Formula; Case; Method; Remark; Result
amorphous gallium-zinc oxide (1:1 Ga:Zn); "O atom (bonded to 2 Ga and 2 Zn; to 2 Ga and 1 Zn without the defect; 3.39 Å from the defect) at an O vacancy holding one H (charge -1; as H on metal; the missing O was bonded to 2 Ga and 1 Zn; nearest metals Ga at 1.2 Å, Ga at 1.8 Å, Zn at 2.1 Å, Ga at 3.4 Å and Ga at 3.7 Å)"; HSE06 on r2SCAN geometries; "such values missed their lab check; a learned potential made the glass; metals trap two of the electrons"; electric quadrupole coupling constant C_Q of the O-17 nucleus 3.23 MHz
amorphous multicomponent oxide with In, Ga and Zn cations in a mole ratio of 4:1:1; "O atom (bonded to 4 In; 3.81 Å from the defect) at an O vacancy holding one H (charge -1; as H on metal; the missing O was bonded to 4 In; nearest metals In at 1.6 Å, In at 2.0 Å, In at 2.3 Å, In at 2.7 Å and In at 3.8 Å)"; LAK on r2SCAN geometries; "such values missed their lab check; a learned potential made the glass; it may ionize in a larger cell; metals trap two of the electrons, and in HSE06 such forms are almost never as stable as charge +1"; electric quadrupole coupling constant C_Q of the O-17 nucleus -1.61 MHz
amorphous indium-gallium oxide (3:1 In:Ga); "O atom (bonded to 1 In and 2 Ga; 3.18 Å from the defect) at an O vacancy (charge +2; the missing O was bonded to 2 In and 1 Ga; nearest metals Ga at 2.1 Å, In at 2.5 Å, In at 2.7 Å, In at 3.1 Å and In at 3.2 Å)"; HSE06 on r2SCAN geometries; "such values missed their lab check; a learned potential made the glass"; electric quadrupole coupling constant C_Q of the O-17 nucleus 5.61 MHz
amorphous indium-zinc oxide (1:5 In:Zn); O atom (bonded to 5 Zn at 2.02 to 2.16 Å), no defects, quench #5; HSE06 on r2SCAN geometries; "such values missed their lab check; a learned potential made the glass"; electric quadrupole coupling constant C_Q of the O-17 nucleus 2.34 MHz
amorphous indium-zinc oxide (2:1 In:Zn); "O atom (bonded to 3 In and 1 Zn; 3.06 Å from the defect) at interstitial H (charge -1; as H on metal; nearest metals In at 1.8 Å, In at 1.9 Å, Zn at 2.9 Å, In at 3.0 Å and In at 3.2 Å)"; DFT (r2SCAN); "such values missed their lab check; a learned potential made the glass; usually not the lowest form at this charge; the sign means little, as η is near 1"; "electric quadrupole coupling constant C_Q of the O-17 nucleus -1.44 MHz; EFG tensor asymmetry 0.98"
amorphous indium-zinc oxide (1:1 In:Zn); "O atom (bonded to 2 In and 2 Zn; 3.67 Å from the defect) at an O vacancy (charge +2; the missing O was bonded to 2 In and 2 Zn; nearest metals Zn at 2.1 Å, Zn at 2.2 Å, In at 2.3 Å, In at 2.8 Å and In at 3.3 Å)"; HSE06 on r2SCAN geometries; "such values missed their lab check; a learned potential made the glass"; electric quadrupole coupling constant C_Q of the O-17 nucleus 1.54 MHz
amorphous indium-gallium oxide (2:1 In:Ga); "O atom (bonded to 3 In and 1 Ga; 3.17 Å from the defect) at an O vacancy holding two H (charge 0; as two H on metals; the missing O was bonded to 2 In and 2 Ga; nearest metals In at 1.9 Å, Ga at 2.1 Å, In at 2.1 Å, Ga at 2.9 Å and Ga at 3.4 Å)"; DFT (r2SCAN); "such values missed their lab check; a learned potential made the glass; includes a lasting rearrangement of the glass"; "electric quadrupole coupling constant C_Q of the O-17 nucleus 3.06 MHz; EFG tensor asymmetry 0.80"
amorphous In-Ga oxide (In:Ga = 1:2); "O atom (bonded to 2 In and 1 Ga; 3.30 Å from the defect) at an O vacancy (charge +2; the missing O was bonded to 1 In and 2 Ga; nearest metals Ga at 2.0 Å, Ga at 2.3 Å, In at 2.5 Å, Ga at 2.9 Å and Ga at 3.1 Å)"; LAK on r2SCAN geometries; "such values missed their lab check; a learned potential made the glass"; electric quadrupole coupling constant C_Q of the O-17 nucleus 4.01 MHz
amorphous In-Ga oxide (In:Ga = 1:1); "O atom (bonded to 1 In and 2 Ga; 2.60 Å from the defect) at an O vacancy holding two H (charge 0; as two H on metals; the missing O was bonded to 2 In and 1 Ga; nearest metals Ga at 1.7 Å, In at 2.2 Å, In at 2.2 Å, In at 3.6 Å and Ga at 3.7 Å)"; DFT (r2SCAN); "such values missed their lab check; a learned potential made the glass"; "electric quadrupole coupling constant C_Q of the O-17 nucleus 5.60 MHz; EFG tensor asymmetry 0.51"
amorphous Ga-Zn oxide (Ga:Zn = 1:5); O atom (bonded to 4 Zn at 1.90 to 2.10 Å), defect-free, quenched sample 4; DFT (r2SCAN); "such values missed their lab check; a learned potential made the glass"; "electric quadrupole coupling constant C_Q of the O-17 nucleus 2.63 MHz; EFG tensor asymmetry 0.31"
amorphous multicomponent oxide with In, Ga and Zn cations in a mole ratio of 3:2:1; "O atom (bonded to 2 In, 1 Ga and 1 Zn; 3.97 Å from the defect) at an O vacancy holding two H (charge +2; as one H on metal and a hydroxyl; the missing O was bonded to 2 In and 1 Ga; nearest metals In at 2.0 Å, In at 2.1 Å, Ga at 2.8 Å, Ga at 3.0 Å and Ga at 3.4 Å)"; LAK on r2SCAN geometries; "such values missed their lab check; a learned potential made the glass"; electric quadrupole coupling constant C_Q of the O-17 nucleus -2.75 MHz
amorphous multicomponent oxide with In, Ga and Zn cations in a mole ratio of 2:3:1; O atom (bonded to 1 In, 2 Ga and 1 Zn at 1.89 to 2.13 Å), no defects, quench #5; DFT (r2SCAN); "such values missed their lab check; a learned potential made the glass"; "electric quadrupole coupling constant C_Q of the O-17 nucleus -2.12 MHz; EFG tensor asymmetry 0.56"
amorphous gallium-zinc oxide (2:1 Ga:Zn); "O atom (bonded to 2 Ga and 1 Zn; 2.79 Å from the defect) at an O vacancy holding one H (charge -1; as H on metal; the missing O was bonded to 2 Ga and 2 Zn; nearest metals Ga at 1.6 Å, Ga at 2.1 Å, Zn at 2.4 Å, Zn at 3.3 Å and Zn at 3.4 Å)"; DFT (r2SCAN); "such values missed their lab check; a learned potential made the glass; metals trap two of the electrons; includes a lasting rearrangement of the glass"; "electric quadrupole coupling constant C_Q of the O-17 nucleus 4.93 MHz; EFG tensor asymmetry 0.87"
amorphous indium-zinc oxide (1:2 In:Zn); O atom (bonded to 2 In and 2 Zn at 1.95 to 2.61 Å), no defects, quench #6; DFT (r2SCAN); "such values missed their lab check; a learned potential made the glass"; "electric quadrupole coupling constant C_Q of the O-17 nucleus 1.68 MHz; EFG tensor asymmetry 0.47"
amorphous multicomponent oxide with In, Ga and Zn cations in a mole ratio of 1:4:1; O atom (bonded to 1 In, 1 Ga and 1 Zn at 1.87 to 2.07 Å), no defects, quench #6; DFT (r2SCAN); "such values missed their lab check; a learned potential made the glass"; "electric quadrupole coupling constant C_Q of the O-17 nucleus 3.62 MHz; EFG tensor asymmetry 0.57"
amorphous indium-zinc oxide (5:1 In:Zn); "O atom (bonded to 4 In; 3.60 Å from the defect) at interstitial H (charge +1; as a hydroxyl; nearest metals Zn at 2.4 Å, In at 2.6 Å, In at 2.7 Å, In at 3.0 Å and In at 3.1 Å)"; HSE06 on r2SCAN geometries; "such values missed their lab check; a learned potential made the glass"; electric quadrupole coupling constant C_Q of the O-17 nucleus 1.97 MHz
amorphous gallium-zinc oxide (5:1 Ga:Zn); "O atom (bonded to 3 Ga and 1 Zn; to 2 Ga and 1 Zn without the defect; 3.60 Å from the defect) at interstitial H (charge -1; as a hydroxyl; nearest metals Ga at 2.2 Å, Zn at 2.5 Å, Ga at 2.5 Å, Ga at 2.7 Å and Ga at 3.1 Å)"; DFT (r2SCAN); "such values missed their lab check; a learned potential made the glass; metals trap two of the electrons; includes a lasting rearrangement of the glass; the sign means little, as η is near 1"; "electric quadrupole coupling constant C_Q of the O-17 nucleus 1.83 MHz; EFG tensor asymmetry 0.94"
amorphous In-Zn oxide (In:Zn = 1:3); "O atom (bonded to 1 In and 3 Zn; 3.39 Å from the defect) at an O vacancy with one H 3.7 Å away (charge -1; as H on metal; the missing O was bonded to 4 Zn; the metals nearest to the vacant site are Zn at 1.3 Å, Zn at 1.7 Å, Zn at 1.7 Å, Zn at 2.8 Å and In at 3.3 Å)"; LAK on r2SCAN geometries; "such values missed their lab check; a learned potential made the glass; it may ionize in a larger cell; metals trap two of the electrons, and in HSE06 such forms are almost never as stable as charge +1; includes a lasting rearrangement of the glass"; electric quadrupole coupling constant C_Q of the O-17 nucleus 1.31 MHz
amorphous In-Ga-Zn oxide (In:Ga:Zn = 5:1:3); "O atom (bonded to 2 In and 1 Zn; 1.72 Å from the defect) at interstitial H (charge +1; as a hydroxyl; nearest metals Zn at 2.3 Å, Zn at 2.4 Å, Zn at 2.6 Å, In at 2.8 Å and Zn at 3.0 Å)"; HSE06 on r2SCAN geometries; "such values missed their lab check; a learned potential made the glass"; electric quadrupole coupling constant C_Q of the O-17 nucleus 3.36 MHz
amorphous In-Ga-Zn oxide (In:Ga:Zn = 2:1:3); "O atom (bonded to 2 In, 1 Ga and 1 Zn; 3.70 Å from the defect) at an O vacancy (charge 0; the missing O was bonded to 3 In and 1 Zn; nearest metals In at 1.7 Å, Zn at 1.9 Å, In at 2.5 Å, In at 2.6 Å and In at 3.2 Å)"; HSE06 on r2SCAN geometries; "such values missed their lab check; a learned potential made the glass; includes a lasting rearrangement of the glass"; electric quadrupole coupling constant C_Q of the O-17 nucleus -2.98 MHz
amorphous multicomponent oxide with In, Ga and Zn cations in a mole ratio of 5:1:6; O atom (bonded to 2 In and 2 Zn at 2.00 to 2.35 Å), no defects, quench #5; DFT (r2SCAN); "such values missed their lab check; a learned potential made the glass"; "electric quadrupole coupling constant C_Q of the O-17 nucleus 3.74 MHz; EFG tensor asymmetry 0.24"
amorphous indium-gallium oxide (1:5 In:Ga); "O atom (bonded to 3 Ga; 2.46 Å from the defect) at interstitial H (charge -1; as H on metal; nearest metals Ga at 1.6 Å, Ga at 1.7 Å, Ga at 2.7 Å, Ga at 3.1 Å and Ga at 3.1 Å)"; HSE06 on r2SCAN geometries; "such values missed their lab check; a learned potential made the glass; usually not the lowest form at this charge"; electric quadrupole coupling constant C_Q of the O-17 nucleus 5.11 MHz
amorphous In-Ga-Zn oxide (In:Ga:Zn = 1:1:2); "O atom (neighbours Ga at 1.90 Å (which has 4 O), Ga at 1.90 Å (4 O), Ga at 2.04 Å (4 O); 2.67 Å from the defect) at an O vacancy with one H 3.1 Å away (charge -1; as H on metal; the missing O was bonded to 2 Ga and 1 Zn; the metals nearest to the vacant site are In at 1.8 Å, Zn at 2.1 Å, Ga at 2.7 Å, In at 3.0 Å and Ga at 3.1 Å)"; DFT (r2SCAN); "such values missed their lab check; a learned potential made the glass; it may ionize in a larger cell; metals trap two of the electrons, and in HSE06 such forms are almost never as stable as charge +1"; "electric quadrupole coupling constant C_Q of the O-17 nucleus 5.41 MHz; EFG tensor asymmetry 0.40"
amorphous multicomponent oxide with In, Ga and Zn cations in a mole ratio of 1:2:1; O atom (bonded to 1 In, 1 Ga and 1 Zn at 1.84 to 2.10 Å), no defects, quench #8; DFT (r2SCAN); "such values missed their lab check; a learned potential made the glass"; "electric quadrupole coupling constant C_Q of the O-17 nucleus 4.78 MHz; EFG tensor asymmetry 0.49"
amorphous multicomponent oxide with In, Ga and Zn cations in a mole ratio of 1:3:6; "O atom (bonded to 1 In, 2 Ga and 1 Zn; 3.72 Å from the defect) at interstitial H (charge -1; as a hydroxyl; nearest metals Zn at 2.5 Å, Ga at 2.5 Å, Zn at 2.5 Å, Ga at 2.7 Å and Zn at 3.0 Å)"; LAK on r2SCAN geometries; "such values missed their lab check; a learned potential made the glass; metals trap two of the electrons, and in HSE06 such forms are almost never as stable as charge +1; includes a lasting rearrangement of the glass; the sign means little, as η is near 1"; electric quadrupole coupling constant C_Q of the O-17 nucleus 3.34 MHz
am-In2O3; "O atom (bonded to 4 In; 3.28 Å from the defect) at interstitial H (charge -1; as a hydroxyl; nearest metals In at 2.6 Å, In at 2.7 Å, In at 2.9 Å, In at 3.2 Å and In at 3.2 Å)"; HSE06 on r2SCAN geometries; "such values missed their lab check; a learned potential made the glass; metals trap two of the electrons, and in HSE06 such forms are almost never as stable as charge +1; includes a lasting rearrangement of the glass"; electric quadrupole coupling constant C_Q of the O-17 nucleus 2.19 MHz
amorphous In-Ga-Zn oxide (In:Ga:Zn = 2:1:1); "O atom (bonded to 3 In and 1 Zn; 3.36 Å from the defect) at interstitial H (charge -1; as H on metal; nearest metals In at 1.8 Å, In at 1.9 Å, Zn at 2.7 Å, Zn at 3.0 Å and In at 3.2 Å)"; HSE06 on r2SCAN geometries; "such values missed their lab check; a learned potential made the glass; usually not the lowest form at this charge"; electric quadrupole coupling constant C_Q of the O-17 nucleus -3.77 MHz
am-Ga2O3; O atom (bonded to 3 Ga at 1.83 to 2.16 Å), no defects, quench #6; HSE06 on r2SCAN geometries; "such values missed their lab check; a learned potential made the glass"; electric quadrupole coupling constant C_Q of the O-17 nucleus 4.61 MHz
amorphous multicomponent oxide with In, Ga and Zn cations in a mole ratio of 4:2:3; "O atom (bonded to 4 In; 3.73 Å from the defect) at an O vacancy holding one H (charge -1; as H on metal; the missing O was bonded to 1 In, 1 Ga and 2 Zn; nearest metals Zn at 1.6 Å, Ga at 1.7 Å, Zn at 2.0 Å, In at 2.6 Å and Zn at 3.2 Å)"; HSE06 on r2SCAN geometries; "such values missed their lab check; a learned potential made the glass; it may ionize in a larger cell; metals trap two of the electrons, and in HSE06 such forms are almost never as stable as charge +1"; electric quadrupole coupling constant C_Q of the O-17 nucleus 2.36 MHz